DFT results

HISS predicts that an O vacancy near the interface of amorphous Al2O3 on amorphous SiO2 (0.5 Å into the amorphous SiO2 from interface 1) (remark: one site in one model; a metastable level in HSE06; the same calculation in HSE06 missed its lab check) has a transition level above valence band of amorphous Al2O3 (+1/0) of 2.13 eV.